{"formula": "the reaction COOH* → CO2* + H* on Al/Ru-terminated RuAl(110)", "xc": "RPBE//rev-vdW-DF2", "remark": "not checked against measurements", "surface reaction energy ΔE, each adsorbate in its own cell [eV]": -0.15}
{"formula": "alpha-quartz GeO2", "sg": "P3121", "case": "interstitial Ag", "xc": "HSE", "remark": "a lower state may be missing; a less sure level; this method missed its lab check on levels", "zero-phonon line for electron capture in charge state +2 [eV]": 4.69, "lattice relaxation energy for electron capture by the +2 charge state [eV]": 1.07, "mean phonon energy ħω for electron capture at q = +2 [meV]": 63, "classical electron capture barrier for charge state +2 [eV]": 3.06, "photoluminescence peak energy for radiative recombination of a conduction-band electron with the defect in charge state +2 [eV]": 3.62, "emission FWHM at 300 K for electron capture in charge state +2 [eV]": 0.67}
{"formula": "exchange reaction WO2Cl2(g) + In(CH3)3(g) → WO2(CH3)Cl(g) + In(CH3)2Cl(g)", "xc": "ωB97X-D3(BJ)", "d(W-Cl) for the reacting bond of reactant 1 [Å]": 2.25, "Mayer bond order of the first reactant's reacting tungsten–chlorine bond": 1.09, "W Hirshfeld charge (first reactant) [e]": 0.78, "reacting In-C bond distance in reactant 2 [Å]": 2.15, "BO_Mayer(In–C) of the reacting bond in reactant 2": 1.03, "Hirshfeld partial charge on the In atom of the second reactant [e]": 0.60}
{"formula": "unfunctionalized AlN(10-10)", "case": "ordered monolayer of the phosphonic acid C12H27O3P (R-PO(OH)2 → RPO3H* + H*, R = dodecyl, H* on a surface anion), 3.24 molecules per nm², 1 per cell", "xc": "r2SCAN+rVV10 on rev-vdW-DF2 geometries", "remark": "not checked against measurements; protons moved, so the layer isn't quite the equation's product", "reaction energy per molecule relative to the uncoated surface and gas-phase molecules (negative = favorable) [eV]": -7.80}
{"formula": "hexagonal BN", "case": "(Vac_N–Be_B) defect complex, at the measured lattice, charge -2, atom: Be with 2 N at 1.60 Å and 2 B at 2.10 Å, part of the defect", "xc": "HSE06 ΔSCF on r2SCAN geometries", "remark": "such values missed their lab check, which had only other elements", "Be 1s core-level binding energy shift relative to substitutional Be on the B site in charge state -1 [eV]": 0.17}
{"formula": "aqueous cleavage of the Ti-N bond of Ti(OOH)(OH)2-NHTi(OH)3 (a cluster model of titanium nitride in peroxide) by acid hydrolysis with H3O⁺", "case": "3 further explicit waters, etchant at 1 mol/L, hydrolysis", "xc": "ωB97M-V/C-PCM//B3LYP-D4", "remark": "this method missed its lab check; the change with temperature is unreliable; the metal has fewer neighbors than in many solids, so may react far more easily than its film; the metal may hold too few waters; ωB97M-V's barriers on metals are below measured ones; forms with a further bridge, which can be much lower, were left out", "log10 of the Eyring rate constant per bond (s⁻¹) at 80 °C and 1 M etchant": 10.5, "log10 of the Eyring rate constant per bond (s⁻¹) at 160 °C and 1 M etchant": 11.0}
{"formula": "reaction TiBr4* → TiBr3* + Br* on Al-terminated γ-TiAl(110) precovered with 8.8 CH3 per nm²", "case": "1.37 nm² cell", "xc": "optB88-vdW//rev-vdW-DF2", "remark": "the same calculation in rev-vdW-DF2 missed its lab check on clean surfaces' barriers; the surface itself rearranges; the layer rearranges into a lower form than its reference; counts from the reactant's rearranged layer; the top may be too high, as its layer is in a higher form than the reactant's; the search may have missed a lower arrangement of the layer; may include a further rebuilding of the surface; the layer is metastable; only an estimate, as no saddle converged", "E_TS − E_IS, with the adsorbed reactant as initial state [eV]": 0.99}
{"formula": "Ti–N bond cleavage in Ti(OH)3-NHTi(OH)3 (a cluster model of the oxidized titanium nitride surface) by F⁻ in aqueous solution", "case": "3 further explicit waters, etchant at 1 mol/L, a path on which the metal first binds the new group", "xc": "ωB97M-V/SMD//B3LYP-D4", "remark": "this method missed its lab check; includes the metal's uptake of water; the metal may hold too few waters; forms with a further bridge, which can be much lower, were left out", "Gibbs free energy of association of the separated reactants into the reactant complex at 25 °C [kJ/mol]": -21.5, "free energy at 25 °C of the intermediate with the bond unbroken and a new non-aqua ligand on the metal centre, relative to the isolated reactants [kJ/mol]": -46.9, "free energy of the product complex with respect to the isolated reactants at 25 °C [kJ/mol]": -98.0}
{"formula": "RuCl4 adsorbed on Ru/Si-terminated CsCl-type RuSi(110) precovered with 6.2 Cl per nm²", "case": "0.97 nm² cell", "xc": "r2SCAN+rVV10//rev-vdW-DF2", "remark": "the same calculation in rev-vdW-DF2 missed its lab check on clean surfaces; the surface itself rearranges; the layer rearranges into a higher form than its reference, and a lower one may exist; an adsorbed state may be short-lived; the search may have missed a lower arrangement of the layer; may be bound too weakly, as this method favours another spin", "binding energy to the surface (negative if bound) [eV]": -2.21, "adsorption energy relative to that on the clean surface (positive = destabilized) [eV]": 2.39}
{"formula": "monoclinic (P21/c) HfO2 with S on 6.25% of the anion sites", "case": "stress-free, Hf32O60S4 cell", "xc": "HSE06 on r2SCAN+rVV10 geometries", "remark": "not checked against measurements", "shift of the highest occupied level from its position in the polar Pca2_1 phase, using anion alignment [eV]": 0.16, "E_CBM − E_CBM(polar Pca21 phase), aligned at the anions [eV]": -0.07}
{"formula": "surface-bound CH3C(CH2)CH3 on aluminum-terminated Ni2Al3(10-11)", "xc": "rev-vdW-DF2", "remark": "this method missed its lab check", "binding energy to the surface (negative if bound) [eV]": -1.48, "formation energy (reference species: CH4(g), H2(g)) [eV]": 1.81}
{"formula": "low-density amorphous structure of InGaZnO4 at 5.53 grams per cubic centimetre", "case": "Ga atom (bonded to 5 O; to 4 O without the defect; 3.55 Å from the defect) at an O vacancy holding one H (charge -1; as H on metal; the missing O was bonded to 3 In and 1 Zn; nearest metals Zn at 2.1 Å, In at 2.3 Å, In at 2.5 Å, In at 2.5 Å and In at 2.8 Å)", "xc": "r²SCAN", "remark": "not checked against measurements; a learned potential made the glass; it may ionize in a larger cell; metals trap two of the electrons, and in HSE06 such forms are almost never as stable as charge +1; without the cell's charged background, about 0.2 eV higher per unit of positive charge; with the core hole its sign may differ", "initial-state Ga 1s core-level binding energy shift relative to the Ga average in the defect-free film [eV]": -0.13, "initial-state Ga 1s core-level binding energy shift relative to the same atom in the defect-free structure [eV]": -0.38}
{"formula": "cubic Sc2O3", "case": "(Vac_O–N_O) defect complex, charge +1, C1 symmetry, local vibrational mode: the only one, mainly a stretch of Sc-N", "xc": "PBEsol at r2SCAN's lattice", "remark": "its lab check passed, but had no case like this", "ν_harm [1/cm]": 732}
{"formula": "wurtzite AlN with Zn on 8.33% of the cation sites and Hf on 8.33% of the cation sites", "case": "(0001) film at +2% biaxial strain, one quasi-random Al40Zn4Hf4N48 cell, uniform polarization reversal through the layered hexagonal structure", "xc": "r²SCAN", "remark": "not checked against measurements", "ferroelectric switching barrier [meV per formula unit]": 236.0, "E_reversed − E_initial (dopants fixed in place) [meV per formula unit]": -0.1, "half of the polarisation reversal 2P_s along the c-axis [μC/cm²]": 115.4}
{"formula": "gaseous Ni(MeCp)(OH)", "case": "name: hydroxo(methylcyclopentadienyl)nickel", "xc": "binary-encounter-Bethe (BEB) theory on G0W0 levels//ωB97X-D3(BJ)", "remark": "not checked against measurements", "Maxwellian-averaged ionization rate coefficient at an electron temperature of 2 eV [m³/s]": 6e-16, "Maxwellian-averaged ionization rate coefficient at an electron temperature of 3 eV [m³/s]": 4.3e-15, "Maxwellian-averaged ionization rate coefficient at an electron temperature of 5 eV [m³/s]": 2.6e-14, "Maxwellian-averaged ionization rate coefficient at an electron temperature of 10 eV [m³/s]": 1.3e-13}
{"formula": "HfZrO4", "sg": "Pc", "case": "Ga on Hf's site next to N on O's site, an ordered alloy, in its lowest form at each charge", "xc": "r²SCAN", "remark": "not checked against measurements", "lowest eigenvalue of the elastic dipole tensor in charge state -2, with the Fermi level at the VBM (positive for lattice expansion) [eV]": -1.9, "intermediate principal double-force moment of the defect (elastic dipole, positive = expansive), charge -2, Fermi level at the top of the valence band [eV]": 4.2, "highest principal component of the elastic dipole tensor, P_max (charge state -2, Fermi level at the valence band maximum, positive for expansion of the host) [eV]": 9.8}
{"formula": "H-covered GaN(0001)", "case": "neutral Ca atom on Ga's site, H on three top atoms in four, 1.05 nm² cell", "xc": "r2SCAN+rVV10", "remark": "includes a rearrangement of the surface; the polar slab has an unscreened field", "mean length of the Ca atom's bonds to the host (in the top atomic layer (a covered site)) [Å]": 2.29, "mean Ca–host bond distance, first atomic layer (threefold site) [Å]": 2.36, "mean Ca–host bond length with Ca two atomic layers below the topmost layer [Å]": 2.25, "mean Ca-host bond length, fifth atomic layer [Å]": 2.25}
{"formula": "amorphous Al2O3 surface carrying 7.2 × 10¹⁴ OH/cm²", "case": "band of the O-H stretch of OH bonded to two Al (the lower in wavenumber of 2 such; one mode per cell), 1.1 nm² cell", "xc": "GGA-PBEsol", "remark": "not checked against measurements; one small patch, and a learned potential made the glass", "per-cell infrared absorption intensity for light polarized normal to the surface [km/mol]": 48}
{"formula": "Ir(C2H4)2(acac) adsorbed on Ir(211) precovered with 2.2 B per nm²", "case": "1.82 nm² cell, acac: acetylacetonate", "xc": "rev-vdW-DF2", "remark": "it may split as it lands", "d_max(C-C) within the adsorbate [Å]": 1.51, "intramolecular C–H bond length of the adsorbed species [Å]": 1.18, "maximum Ir-O bond length within the adsorbate [Å]": 2.22, "maximum C-O bond length within the adsorbate [Å]": 1.39}
{"formula": "cubic BAs", "sg": "F-43m", "case": "Ti_i center, in the lowest form on its migration path", "xc": "GGA-PBEsol", "remark": "not checked against measurements", "relaxation volume of the defect with charge +1, electron chemical potential at the VBM [Å3]": 16.3, "relaxation volume (charge state +1, electron reservoir at the CBM) [Å3]": 15.1}
{"formula": "solid FePb2(hfac)6", "case": "molecular crystal, space group P-1, 1 formula unit per primitive cell, an ordered model of a disordered crystal", "xc": "rev-vdW-DF2", "remark": "this method missed its lab check on differences between like compounds; probably too high, as the crystal has no thermal expansion or disorder; a very soft mode may overstate the entropy and pressure", "subl. entropy (298 K, 1 bar) [J/(mol K)]": 351}
{"formula": "reaction Ru(Me-amd)2(CO)2* + H* → Ru(Me-amd)(CO)2* + HMe-amd* on Ru(10-15) precovered with 11.8 H per nm²", "case": "1.69 nm² cell, HMe-amd: N,N'-dimethylacetamidine, Me-amd: N,N'-dimethylacetamidinate", "xc": "harmonic transition-state theory on r2SCAN+rVV10//rev-vdW-DF2", "remark": "the same calculation in rev-vdW-DF2 missed its lab check on clean surfaces' barriers; an adsorbed state may be short-lived; the barrier may be far too high, as the path may not begin at the reactant's lowest pose; the barrier may be too low, as DFT didn't follow the whole path; DFT didn't follow the whole path; may be too fast, as any rise to the separated fragments isn't counted", "log10 of the forward rate coefficient in s⁻¹ per surface site at 200 °C, for unit coverages of the reactants": -13.0, "log10 of the forward rate coefficient in s⁻¹ per surface site at 300 °C, for unit coverages of the reactants": -8.4, "log10 of the forward rate coefficient in s⁻¹ per surface site at 400 °C, for unit coverages of the reactants": -5.3}
{"formula": "amorphous In-Ga-Zn oxide (In:Ga:Zn = 2:1:2)", "case": "O atom (bonded to 1 In, 1 Ga and 2 Zn; 3.20 Å from the defect) at an O vacancy (charge 0; the missing O was bonded to 2 Ga and 1 Zn; nearest metals Ga at 1.3 Å, Zn at 1.9 Å, Ga at 2.7 Å, Zn at 2.8 Å and In at 3.4 Å)", "xc": "r²SCAN", "remark": "such values missed their lab check; a learned potential made the glass; includes a lasting rearrangement of the glass; the sign means little, as η is near 1", "nuclear quadrupole coupling constant C_Q of ¹⁷O [MHz]": -2.38, "η (EFG)": 0.99}
{"formula": "gaseous SeMe(NEt2)⁺", "case": "doublet, cation of: (diethylamido)(methyl)selenium", "xc": "ωB97X-D3(BJ)", "remark": "the ion is at best metastable", "Hirshfeld atomic charge of Se [e]": 0.39, "charge on the methyl ligand from Hirshfeld population analysis [e]": 0.16, "Hirshfeld charge of the diethylamido group [e]": 0.45, "net Hirshfeld spin population at the Se site": 0.42, "sum of Hirshfeld atomic spin populations over the methyl ligand": 0.03, "Hirshfeld spin population of the diethylamido group": 0.55}
{"formula": "gas-phase reaction RuCl2(CO)3 + N2H4 → Ru(NH2NH)Cl(CO)3 + HCl", "xc": "transition-state theory with Eckart tunneling on PBE0-D3(BJ)//ωB97X-D3(BJ)", "remark": "the same calculation in ωB97M-V missed its lab check on rates; overstated, as the saddle lies below the reactants; the pair may be trapped as a complex", "log₁₀ of the second-order rate constant (cm³ molecule⁻¹ s⁻¹) in the infinite-pressure limit at 100 °C": -10.6, "log₁₀ of the second-order rate constant (cm³ molecule⁻¹ s⁻¹) in the infinite-pressure limit at 200 °C": -11.4, "log₁₀ of the second-order rate constant (cm³ molecule⁻¹ s⁻¹) in the infinite-pressure limit at 300 °C": -12.0, "log₁₀ of the second-order rate constant (cm³ molecule⁻¹ s⁻¹) in the infinite-pressure limit at 400 °C": -12.4}
{"formula": "free-standing β-Ga2O3 (100) slab (C2/m phase) with 6 cation layers", "case": "indexed on a 12.2 × 3.0 × 5.8 Å cell, 2×1 cell, bare, doped with 1 Sn for Ga and 1 N for O per 35 Å² cell, dopants in the second cation layer", "xc": "r2SCAN+rVV10", "remark": "this method missed its lab check", "segregation energy from the film's middle (negative if favorable) [eV per Sn]": -0.088}
{"formula": "O vacancy with added S near the amorphous SiO2/amorphous InGaZnO4 interface", "case": "6.4 Å into the amorphous InGaZnO4 from interface 1", "xc": "HSE", "remark": "one site in one model; the glass itself may hold the carrier; the passivant doesn't stay bonded at the defect; includes a wider rearrangement of the stack; an unsure charge correction; this method missed its lab check", "+6/+4 trap level above the valence band edge of amorphous InGaZnO4 [eV]": 1.88}
{"formula": "ZB InP", "case": "(Vac_In–Si_In) defect complex, charge -1, spin 1/2, about C1 symmetry, nucleus: P with 4 In at 2.56 to 2.60 Å, 4.05 Å from the atom with the most spin", "xc": "HSE", "remark": "the isotropic part lacks core polarization", "isotropic ³¹P hyperfine coupling constant [MHz]": 35.8, "dipolar ³¹P hyperfine coupling T (A∥ = A_iso + 2T) [MHz]": 15.0}
{"formula": "amorphous oxide with a metal composition of In:Ga:Zn = 3:2:1", "case": "10 O atoms (those within 4 Å of the defect) at an O vacancy (charge +2; the missing O was bonded to 4 In; nearest metals In at 2.3 Å, In at 2.5 Å, In at 2.6 Å, In at 2.9 Å and In at 3.2 Å)", "xc": "r²SCAN", "remark": "not checked against measurements; a learned potential made the glass; without the cell's charged background, about 0.2 eV higher per unit of positive charge", "initial-state contribution to the mean oxygen 1s binding-energy shift from the same atoms in the absence of the defect [eV]": 0.32}
{"formula": "amorphous InZnO_x (In/Zn = 1/1)", "case": "O atom (bonded to 1 In and 3 Zn; 3.30 Å from the defect) at an O vacancy (charge +2; the missing O was bonded to 2 In and 2 Zn; nearest metals Zn at 2.1 Å, Zn at 2.2 Å, In at 2.3 Å, In at 2.8 Å and In at 3.3 Å)", "xc": "LAK on r2SCAN geometries", "remark": "such values missed their lab check; a learned potential made the glass", "nuclear quadrupole coupling constant C_Q of ¹⁷O [MHz]": 3.55}
{"formula": "self-diffusion of Au along the fcc Au Σ9[1-10](114) STGB", "xc": "r²SCAN", "remark": "this method missed its lab check; may depend on the cell's width", "Au self-interstitial migration energy along [22-1] [eV]": 0.35}
{"formula": "Ni at the Σ17 (410) symmetric tilt grain boundary about [001] in fcc Cu", "case": "substituting for Cu, 3.79 solute atoms per nm²", "xc": "PBEsol + Landauer transport", "remark": "the same calculation in r2SCAN missed its lab check on pure metals' clean boundaries; the solute hardly binds there; the solute's site lies off the boundary plane; may not be converged", "Δγ_GB (specific resistance change from the clean GB) [fΩ m²]": 0.071, "resistance-area product [fΩ m²]": 0.199, "average reflection probability R [%]": 18.5, "Landauer conductance per unit area [×10¹⁵ S/m²]": 0.9283}